| Compound | Symmetry | Case | Functional | Remark | Result |
|---|---|---|---|---|---|
| amorphous indium zinc oxide with an atomic In:Zn ratio of 5:1 | - | In atom (bonded to 6 O at 2.12 to 2.34 Å) (the highest in coupling of 3 such), no defects, quench #4 | HSE06 on r2SCAN geometries | such values missed their lab check, which had only other elements; a learned potential made the glass | ¹¹⁵In quadrupolar coupling constant C_Q 228 MHz |
| Br-doped 2H-MoTe₂ (P63/mmc) with 1.56% of Te sites substituted (4.1×10²⁰ cm⁻³) | - | no SOC, bulk layered, periodic neutral dopants at the undoped r2SCAN+rVV10 lattice constants, 3m site | TASK on r2SCAN+rVV10 geometries | not checked against measurements; another form is close in energy, and other methods may prefer it | number of free electrons donated by each dopant atom 1 |
| Si dangling bond (backed by three O) with added OH near the interface of SiO2 on Si0.75Ge0.25(001) strained to Si | - | 3.6 Å into the a-SiO₂ from interface 2 | r²SCAN | one site in one model; the site was built around H, so may be tight; a lower structure may be missing; not checked against measurements | ΔE of passivation with O₂ and H₂ molecular references at E_F = E_midgap(Si₀.₇₅Ge₀.₂₅), negative = exothermic -5.45 eV; reaction energy for defect + H₂O → passivated defect + 1/2 H₂ (negative if exothermic), Fermi level at midgap of Si₀.₇₅Ge₀.₂₅ -2.97 eV |
| amorphous In-Ga-Zn oxide (In:Ga:Zn = 2:3:1) | - | Zn atom (bonded to 4 O; 3.05 Å from the defect) at an O vacancy holding two H (charge +2; as one H on metal and a hydroxyl; the missing O was bonded to 2 In and 1 Ga; nearest metals Ga at 1.8 Å, In at 2.1 Å, In at 2.5 Å, Ga at 2.9 Å and Zn at 3.1 Å) | r²SCAN | such values missed their lab check; a learned potential made the glass; the sign means little, as η is near 1 | ⁶⁷Zn quadrupolar coupling constant C_Q -24.7 MHz; η (EFG) 0.94 |
| borophosphosilicate glass with three B and two P to 14 Si (modelled as Si28B6P4O75) | - | reaction B-O + HBr → B-Br + H-O of one molecule with one B-O bond, at one 1.35 Å bond picked for a low product, with the attacked B bonded to 3 O, and the leaving O to 1 B and 1 Si at an angle of 134° to the bond, with the molecule beside it, before it reacts | r2SCAN+rVV10 | the glass is a bond-switching model | Bader effective charge of the B being attacked 2.44 e; net atomic charge of the leaving O from Bader analysis -1.62 e; Bader effective charge of the Br atom originating from the molecule -0.20 e; Bader charge q(H) of the transferred atom 0.22 e |
| dimolybdenum carbide | Pbcn | Cl interstitial defect, HCl and H₂ partial pressures of 1 bar each, compound formation neglected | PBEsol on rescaled r2SCAN geometries | not checked against measurements; the lowest interstitial has a host atom off its site, which may take a high barrier to reach; in the undisturbed crystal it would dissolve less, bind to vacancies more strongly and perhaps move faster | base-10 logarithm of the solid solubility of chlorine at 100 °C in atoms per matrix atom -82.4; base-10 logarithm of the solid solubility of chlorine at 400 °C in atoms per matrix atom -48.2; base-10 logarithm of the solid solubility of chlorine at 800 °C in atoms per matrix atom -32.2 |
| gaseous InC12H32NOSi2, the monomer of In2(CH2SiMe3)4(dmae)2 (CH2SiMe3 has SMILES C[Si](C)(C)[CH2-]) | - | from the crystal structure (C2/c, Z = 2, primitive cell) | rev-vdW-DF2 | - | dipole moment 4.78 D |
| clean (110) surface of tantalum | - | surface Ta atom (bonded to H and 10 Ta, and to C of the adsorbate; 0.1 Å above the adsorbate-free surface's top heavy atom; one of 2 alike) beside reacted ZnEt2 (split into C2H5Zn (on Ta) and C2H5 (on Ta)), adsorbed at an areal density of 0.81/nm² | PBEsol ΔSCF on r2SCAN+rVV10 geometries | its lab check passed, but had no case like this; other products may be lower | Ta 4f7/2 binding energy (referenced to the Fermi level, calibrated to one measured line) 22.03 eV; binding energy offset of the tantalum 4f7/2 photoemission peak from the substrate's own peak 0.46 eV |
| SiHF₂/Rh(100) | - | - | RPBE//rev-vdW-DF2 | the same calculation in rev-vdW-DF2 missed its lab check | formation energy w.r.t. HF(g) + SiH₄(g) + H₂(g) -2.82 eV |
| non-crystalline In–Ga–Zn oxide with [In]:[Ga]:[Zn] = 3:1:1 | - | O atom (bonded to 3 In and 1 Zn; 3.59 Å from the defect) at an O vacancy with one H 2.9 Å away (charge -1; as H on metal; the missing O was bonded to 2 In, 1 Ga and 1 Zn; the metals nearest to the vacant site are In at 1.4 Å, Ga at 1.7 Å, In at 2.5 Å, Zn at 2.5 Å and In at 3.6 Å) | LAK on r2SCAN geometries | such values missed their lab check; a learned potential made the glass; metals trap two of the electrons, and in HSE06 such forms are almost never as stable as charge +1; the sign means little, as η is near 1 | ¹⁷O C_Q 2.60 MHz |
| amorphous In-Ga-Zn oxide (In:Ga:Zn = 2:1:1) | - | O atom (of a hydroxyl; neighbours Ga at 1.87 Å (which has 4 O), In at 2.17 Å (6 O); H at 0.983 Å; 0.98 Å from the defect) at interstitial H (charge +1; as a hydroxyl; nearest metals Ga at 2.3 Å, In at 2.6 Å, In at 2.8 Å, Ga at 3.1 Å and In at 3.2 Å) | r2SCAN with a full core hole | such values missed their lab check; a learned potential made the glass; includes a lasting rearrangement of the glass | O K-edge NEXAFS onset shift referenced to the same atom without the defect 2.58 eV; O K-edge XAS centroid shift vs. the same atom in the defect-free structure 0.99 eV |
| Zr(NMe2)4 adsorbed on Si(111), with one Cl on each top Si atom | - | molecular adsorption, coverage 0.87 nm⁻² | r2SCAN+rVV10 | the gap nearly closes, so it's sensitive to the cell and method | net charge of the adsorbed species by Bader partitioning 0.07 e; E_vac(after adsorption) − E_vac(before adsorption) -0.22 eV |
| amorphous indium gallium oxide with an atomic In:Ga ratio of 3:1 | - | O atom (bonded to 1 In and 2 Ga at 1.81 to 2.20 Å), no defects, quench #5 | HSE06 on r2SCAN geometries | such values missed their lab check; a learned potential made the glass | ¹⁷O C_Q 5.68 MHz |
| amorphous Na2Si2O5 | - | reaction Na-O + H2 → Na-H + H-O of one molecule with one Na-O bond, at one 2.41 Å bond picked for a low transition state, with the attacked Na bonded to 4 O, and the leaving O to 1 Si and 4 Na at angles of 76°, 89°, 112° and 137° to the bond | r2SCAN+rVV10 | not checked against measurements; a learned potential made the glass; the search is unsure in glasses with a metal | insertion energy of the intact molecule from the gas phase to a site beside the bond in the empty glass 0.12 eV |
| alpha-quartz silicon dioxide | - | defect pair of a S dopant on an O site and a native O interstitial, charge -1, spin 1/2, about C1 symmetry, nucleus: S with 1 Si at 2.09 Å and 1 O at 2.40 Å, part of the defect and with the most spin | DD-PBE0 on HSE06 geometries | this charge is never the stable one | C_Q(³³S) -39.0 MHz; Voronoi atomic spin population ρ 0.767 electrons |
| bare α-Al2O3(0001) | - | one impact of a neutral 25 eV Ar atom, incident along the normal, aimed at a point 0.1 Å from the highest Al atom, on a line that passes 0.10 Å from Al at the top and 1.61 Å from O 0.1 Å below the top, slab at 0 K, depths below the host's highest atom, negative above it | r2SCAN molecular dynamics | one trajectory, not a mean | projectile nearest-neighbour distance after 1.2 fs 3.87 Å; projectile nearest-neighbour distance after 7.1 fs 3.22 Å; projectile nearest-neighbour distance after 13 fs 2.57 Å; projectile nearest-neighbour distance after 18.9 fs 1.92 Å; projectile nearest-neighbour distance after 26.3 fs 1.47 Å; projectile nearest-neighbour distance after 65.4 fs 2.70 Å |
| aminated monoclinic HfO2(001), with 3.8 bridging NH2 and 3.8 bridging OH per nm², after adsorbing 5.7 HF per nm² | - | removal of one surface atom as HfF4(g), 1.05 nm² cell | r2SCAN+rVV10 | not checked against measurements; a rebuilt layer, which a real surface needn't reach; an upper bound; the starting surface has a lower form | minimum removal energy over the sites sampled, any ligands coming from the surface 6.47 eV |
| HZO | Pc | defect pair of a N dopant on an O site and a W dopant on a Hf site, polar orthorhombic phase, Hf and Zr in alternate (001) planes, charge -1, spin 1, on the O site with 2 Hf and 2 Zr at a mean 2.19 Å, about C1 symmetry, nucleus: Zr with 6 O at 2.07 to 2.27 Å and 1 N at 2.09 Å, 3.4 Å from the atom with the most spin | PBEsol on HSE06 geometries | not checked against measurements | e²qQ/h (⁹¹Zr) 28.5 MHz |
| (111) face of bare platinum | - | ordered monolayer of the carboxylic acid C3H6O2 (R-COOH → RCOO* + ½ H2, R = ethyl), coverage 3.75 molecules nm⁻², 1 per surface cell | rev-vdW-DF2 | - | average number of molecule–surface bonds 2 per molecule; average length of the bonds between the molecule's oxygen and surface platinum 2.12 Å |
| SiH₂I₂* → SiH₂I* + I* on Si-terminated CoSi₂(111) with 3.4 EtCp nm⁻² preadsorbed | - | surface cell area 1.49 nm² | harmonic transition-state theory on rev-vdW-DF2 | this method missed its lab check on clean surfaces' barriers; the layer rearranges into a higher form than its reference, and a lower one may exist; the layer has a lower arrangement that the search missed; a lower path may have been missed; no saddle, and the path may rise further | lg(k_rev/s⁻¹) at 300 °C, site-normalised, unit coverages -11.2 |
| the aqueous oxidation of the Si-Si bond of Si(OH)3-Si(GeH3)3 (a cluster model of SiGe) by HO2⁻ | - | 3 further explicit waters, etchant at 1 mol/L, multistep oxidation | ωB97M-V/SMD//B3LYP-D4 | this method missed its lab check | G(reactant complex) − G(separated reactants) at 25 °C -18.2 kJ/mol; free energy of the Si–O bond-forming transition state TS1 relative to the isolated reactants at 25 °C 19.5 kJ/mol; ΔG(INT) vs. separated reactants (adduct, 25 °C) -3.8 kJ/mol; ΔG‡ of TS2 measured from the separated reactants at 25 °C (Si–O formation with Si–Si and O–O scission and 2 H transfers) 23.6 kJ/mol; Gibbs free energy change from the separated reactants to the product complex at 25 °C -526.3 kJ/mol |
| Si dangling bond (backed by three C) with N in place of the Si near the interface of SiO2 on the polar faces of 4H-SiC (model 3) | - | d = 0.7 Å into 4H-SiC, interface 1: SiO₂/Si-face 4H-SiC(0001) | HSE | one site in one model; this method missed its lab check | isotropic N-14 hyperfine coupling constant of the atom with the largest spin density, charge state +1 45.2 MHz |
| H-decorated N vacancy near the interface of Al₀.₂₅Ga₀.₇₅N grown pseudomorphically on GaN(0001) | - | 1.0 Å into the Al0.25Ga0.75N from interface 1, the Ga face, (0001), of GaN against Al0.25Ga0.75N | HSE | one site in one model; the passivant doesn't stay bonded at the defect | total spin magnetisation in charge state +2 0.00 Bohr magnetons; partial charge of the hydrogen atom from intrinsic atomic orbitals, charge state +2 -0.17 e |
| interfacial N dangling bond backed by two Si and one Ga, with H added, in Si₃N₄ on the polar faces of Al₀.₂₅Ga₀.₇₅N | - | amorphous Si₃N₄ on Al₀.₂₅Ga₀.₇₅N(0001) (metal polarity), interface 1, 1.4 Å into the Si₃N₄ | HSE | one site in one model; a lower structure may be missing; not checked against measurements | E_B for H relative to H_i 5.7 Å into a-Si₃N₄ (E_F at Al₀.₂₅Ga₀.₇₅N midgap, E_B > 0 bound) 1.22 eV |
| a single Mo adatom on Nb(100) | - | - | transition-state theory on PBEsol with r2SCAN+rVV10's prefactor | the same calculation in r2SCAN+rVV10 missed its lab check on barriers | Γ_hop per path in the easiest direction at 25 °C 7.3e-09 s⁻¹; Γ_hop per path in the easiest direction at 100 °C 0.00011 s⁻¹ |
| wurtzite AlN alloyed with Y at 33.3% of the cation sites | - | (0001) film, biaxial strain ε = +1%, one Al₃₂Y₁₆N₄₈ quasirandom cell, lowest-lying unconstrained +P to −P path found, 48 f.u. | GGA-PBEsol | not checked against measurements | barrier height for polarization switching 32.4 meV per formula unit |
| a-InGaZnO₄ (cooling rate 270 K/ps) | - | Ga atom (bonded to 4 O; 3.21 Å from the defect) at an O vacancy with one H 3.6 Å away (charge -1; as H on metal; the missing O was bonded to 2 In and 1 Ga; the metals nearest to the vacant site are Zn at 1.5 Å, In at 1.9 Å, Zn at 2.1 Å, Zn at 2.6 Å and Ga at 3.0 Å) | HSE06 on r2SCAN geometries | such values missed their lab check; a learned potential made the glass; metals trap two of the electrons, and in HSE06 such forms are almost never as stable as charge +1; includes a lasting rearrangement of the glass | ⁷¹Ga C_Q 21.4 MHz |
| zinc-blende InP | F-43m | Ti on In's site, net spin 0 μB at charge +1 and 1 μB at charge 0 | DD-r2SCAN | such barriers missed their lab check, and real ones can be far lower | classical barrier for electron capture at charge state +1 (configuration-coordinate diagram) 0.53 eV; non-radiative electron-capture barrier by Marcus theory, starting from charge state +1 0.45 eV; height of the crossing point above the initial-state minimum in the configuration coordinate diagram, hole capture at q = 0 0.42 eV; Marcus barrier for hole capture in charge state 0 0.41 eV |
| wet-chemical Ge-Si bond oxidation in SiGe (GeH(SiH₃)(OH)-SiH₃ cluster) by aqueous H₂O₂ containing HF | - | 3 additional explicit water molecules, 1 M preassociated etchant, stepwise oxidation | ωB97M-V/SMD//B3LYP-D4 | this method missed its lab check | electronic energy change on forming the reactant complex from the isolated reactants -34.0 kJ/mol; electronic energy of TS1 (Si–F bond formation and 2 H transfers) relative to the separated reactants -0.2 kJ/mol; intermediate (bond intact) ΔE_el vs. infinitely separated reactants -34.1 kJ/mol; electronic energy of the second transition state relative to the separated reactants (Ge-O forms, Si-O forms, Ge-Si breaks, O-O breaks and 2 H transfers) 29.2 kJ/mol; electronic energy of the product complex relative to the isolated reactants -493.4 kJ/mol |
| intermediate of the gas-phase oxidative addition Rh(EtCp) + PH3 → RhH(EtCp)(PH2) | - | triplet spin state, new bonds formed and old bonds not yet broken | PBE0-D3(BJ)//ωB97X-D3(BJ) | not checked against measurements | enthalpy change from the free reactants at 298 K -128.9 kJ/mol |
| WSSe homobilayer with atomic sequence S-W-Se-Se-W-S from the bottom, on the sliding pathway from AbA BcB to AbA CaC | - | -2% in-plane biaxial strain, sites labeled bottom to top, uppercase for anions and lowercase for cations | optB86b-vdW | the same calculation in r2SCAN+rVV10 missed its lab check; sensitive to the choice of valence shells | shear soliton width (Frenkel-Kontorova model) 4.84 nm |
| Cl-decorated Si dangling-bond defect (two Si-Si back bonds, one Si-O back bond) close to the Si(001)-SiO₂ interface | - | at a depth of 1.3 Å in the Si from interface 1 | HSE | one site in one model; the site was built around H, so may be tight; a lower structure may be missing; not checked against measurements | binding energy E_b referenced to an isolated Cl atom, positive for a bound state, with the defect charge unchanged at 0 4.27 eV; binding energy relative to an isolated Cl atom with the Fermi level at the Si valence band maximum (positive = bound) 3.99 eV; binding energy relative to an isolated Cl atom with the Fermi level at Si midgap (positive = bound) 4.27 eV; dissociation energy to release a free Cl atom with the Fermi level at the CBM of Si (positive if bound) 4.27 eV |